Computed values

Compound  System  Theory  Remark  Harmonic O-H stretch wavenumber [cm-1]  O-H bond length [Å]  Bader charge of H [e]
interstitial H in amorphous In-Ga-O with an In/Ga atomic ratio of 1/5  q = -1, O–H group with O–Ga = 1.96, 2.20 Å, O–In = 2.34 Å, H···O = 2.09 Å to the next O  r²SCAN  a learned potential made the glass; this method's wavenumbers just missed their lab check  3659  0.970  0.59
interstitial H in a-InGaZnO4 cooled at a rate of 270 K ps⁻¹  charge state -1, hydroxyl group, bonds O–Zn 2.00 Å, O–Ga 2.05 Å, O–In 2.25 Å, nearest H···O contact 2.08 Å  r²SCAN  a learned potential made the glass; this method's wavenumbers just missed their lab check  3553  0.975  0.62
H_i in a-In-Ga-Zn-O (In:Ga:Zn = 1:2:1)  q = -1, O–H group with O–Zn = 2.02 Å, O–In = 2.22, 2.28 Å, H···O = 1.75 Å to the next O  r²SCAN  a learned potential made the glass; this method's wavenumbers just missed their lab check  3245  0.989  0.61
H_i in a-In-Ga-Zn-O (In:Ga:Zn = 4:2:3)  q = -1, O–H group with O–Zn = 2.12, 2.13 Å, O–In = 2.28 Å, H···O = 2.37 Å to the next O  r²SCAN  a learned potential made the glass; this method's wavenumbers just missed their lab check  3715  0.967  0.55